| crystal | space group | system | theory | remark | result |
|---|---|---|---|---|---|
| orthorhombic perovskite NdInO3 | - | - | r2SCAN | 4f moments left out | net magnetic moment 0.0 μB/atom |
| rhombohedral intermetallic Sc3MgAg4(10-10) | R-3m, No. 166 | - | r2SCAN | - | surface energy 1.3 J/m2 |
| trigonal ordered Ba1.5Sr0.5SnO3 | P-3m1, No. 164 | - | r2SCAN | - | net magnetic moment 0.0 μB/atom |
| NbSn | Pnma | (110) surface | r2SCAN | perhaps lowered by a distortion | surface energy 1.1 J/m2 |